Simulation summary

We ran PET-MAD-S 1.6+D3(BJ) (machine-learned potential) on LiIn2AsS2 in I-4m2 and found that its formation energy is -0.90 eV per atom.